Computed values

According to AM05, CaMgSe2 (R3m) has a hole mass (harmonic mean over directions) of 0.366 m_e and an energy relative to the R-3m structure of 70.92 meV/atom. At the PBEsol level, CrSnO₄ (#198) shows a hole mass (harmonic mean over directions) of 2.747 m_e, a shear modulus (Hill average) of 19.92 GPa, a Young's modulus (Hill average) of 48.94 GPa, an elastic constant C11 of 58.40 GPa and an elastic constant C12 of 15.87 GPa. According to PBEsol, Cd₂Nb₂S₇ (#12) has a hole mass (harmonic mean over directions) of 0.674 m_e, a shear modulus (Hill average) of 8.55 GPa, a Young's modulus (Hill average) of 23.20 GPa, a highest zone-centre vibration of the computed cell of 428.2 cm⁻¹, a Poisson's ratio (Hill average) of 0.357 and a longitudinal speed of sound in a polycrystal of 3.216 km/s. At the PBEsol level, Na₂ScSbTe₄ (#10) shows a hole mass (harmonic mean over directions) of 0.254 m_e, a shear modulus (Hill average) of 19.26 GPa, a Young's modulus (Hill average) of 48.33 GPa, a Poisson's ratio (Hill average) of 0.255 and a longitudinal speed of sound in a polycrystal of 3.396 km/s. At the TASK level, K₃In₂Br₅ (#139) shows a hole mass (harmonic mean over directions) of 0.561 m_e. According to r2SCAN, Rb₂NbSeBrCl₄ (#107) has a hole mass (harmonic mean over directions) of 1.673 m_e, a highest zone-centre vibration of the computed cell of 343.9 cm⁻¹ and an energy of mixing from Rb2NbSeCl5 and Rb2NbSeBr5 in the I4mm structure of -4.648 meV/atom. According to WC, RbScSe2 (R-3m) has a hole mass (harmonic mean over directions) of 0.365 m_e. At the vdW-DF3-opt1 level, Ag₂In₂GeO₆ (#12) shows a hole mass (harmonic mean over directions) of 1.699 m_e. At the rev-vdW-DF2 level, AlGeSe (R-3m) shows a hole mass (harmonic mean over directions) of 0.154 m_e, a shear modulus (Hill average) of 18.78 GPa, a Young's modulus (Hill average) of 47.72 GPa, an elastic constant C11 of 100.3 GPa and an elastic constant C12 of 27.95 GPa. At the r2SCAN level, SrCa₂PbSe₄ (#10) shows a hole mass (harmonic mean over directions) of 0.738 m_e and a highest zone-centre vibration of the computed cell of 213.0 cm⁻¹. At the PBEsol level, InGaAl₃Sb₅ (#44) shows a hole mass (harmonic mean over directions) of 0.108 m_e, a shear modulus (Hill average) of 27.41 GPa, a Young's modulus (Hill average) of 69.74 GPa, a Poisson's ratio (Hill average) of 0.272 and a Vickers hardness (empirical estimate) of 4.139 GPa. At the r2SCAN level, Cs₄OBrI (#107) (remark: doubtful) shows a hole mass (harmonic mean over directions) of 1.112 m_e.